Calculated properties

* free-standing α-Al₂O₃(0001) thin film (corundum, R3̄c, 8 cation layers), indexed on a 4.8 × 4.8 × 13.0 Å cell, with 2 HF taken up on each face per 20 Å² cell: r2SCAN+rVV10 (remark: not checked against measurements; sensitive to the arrangement of H; the k-mesh can miss a band edge) EA (bulk band edge, higher-vacuum-level surface) 0.16 eV, bulk-referenced electron affinity (lower-vacuum-level side) -1.33 eV
* Sr₂N in R3̄m, no. 166: PBEsol + Boltzmann transport with electron-phonon scattering (remark: the same calculation in r2SCAN missed its lab check; without dispersion, so weakly bound layers or chains may lie too far apart) electrical resistivity due to phonon scattering at 295 K, current along a 6.35 μΩ·cm, c-axis phonon-limited resistivity at 295 K 68.1 μΩ·cm, resistivity due to phonon scattering at T = 295 K (1/σ_avg, with σ averaged over directions) 9.10 μΩ·cm, carrier mean free path of the electrons at 295 K, as the ρλ product over the electron-phonon resistivity 35.4 nm
* amorphous Si2N2O with 1.7 NH2, 3.4 OH and 3.4 NH per nm², reaction O-H* + HfCl4 → O-HfCl3* + HCl at a full inhibitor layer of (dimethylamino)trimethylsilane (bound by SiMe3(NMe2) + H* → SiC3H9* + C2H7N; 2.5 per nm²), 1.18 nm² cell, gas at 10 Pa: transition-state theory on HSE06-D3(BJ)//r2SCAN+rVV10 (remark: not checked against measurements; from a constrained structure, not a true saddle; its edge-sharing tetrahedra may be unusually reactive; one patch of a glass that a learned potential made; the slab has a lower form; with estimated vibrations) log10 of net reaction events per site per second at 150 °C, disregarding competing reactions -19.9, log10 of net reaction events per site per second at 250 °C, disregarding competing reactions -16.4, log10 of net reaction events per site per second at 350 °C, disregarding competing reactions -14.0
* the reaction AlH3Cl* + IrCl2* → AlH2Cl* + IrHCl2* on Ir(111): r2SCAN+rVV10//rev-vdW-DF2 (remark: the same calculation in rev-vdW-DF2 missed its lab check; a bond is so stretched that an adsorbate may be little more than its pieces; the barrier may be far too high, as the path may not begin at the reactant's lowest pose; only an estimate, as no saddle converged) ΔE‡ from the separately adsorbed reactants 0.47 eV
* TiN in Fm3̄m, no. 225, under a constant hydrostatic tension of 2 GPa, in tension along [100], other stresses relaxed, stress and strain counted from the hydrostatic state: r2SCAN lateral strain ε_lat parallel to [010] at 1% axial extension -0.2 %, lateral strain ε_lat parallel to [010] at 2.5% axial extension -0.4 %, lateral strain ε_lat parallel to [010] at 5% axial extension -0.8 %, lateral strain ε_lat parallel to [010] at 7.5% axial extension -1.1 %
* OH/δ-Ni₂Si(100), Ni-terminated surface (lattice constants c > a > b), 1.05 nm² cell: rev-vdW-DF2 (remark: the surface itself rearranges) work function at a coverage of 7.6 per nm² 4.34 eV, mean Bader partial charge summed over each adsorbate, at 7.6 adsorbates per square nanometer -0.73 e, work function at a coverage of 9.6 per nm² 4.45 eV, mean Bader partial charge summed over each adsorbate, at 9.6 adsorbates per square nanometer -0.69 e, work function at a coverage of 11.5 per nm² 4.46 eV, mean Bader partial charge summed over each adsorbate, at 11.5 adsorbates per square nanometer -0.70 e
* formation of cyclo[CCHCH(O)CHCH]* and H* from cyclo[CH(O)CHCHCHCH]* on the Mo(321) facet: optB88-vdW//rev-vdW-DF2 (remark: not checked against measurements) ΔEr (each adsorbed species calculated separately) -0.08 eV
* Pd–Cd pair (neutral atoms, isolated), lowest electronic state found, the interaction energy over the bare nuclei's repulsion: scalar-relativistic r2SCAN (remark: not checked against measurements) screening function φ(1.4 Å) 0.00192, screening function φ(1.5 Å) 0.00131, screening function φ(1.6 Å) 0.000866, screening function φ(1.8 Å) 0.000331, screening function φ(2 Å) 7.19e-05, screening function φ(2.2 Å) -4.48e-05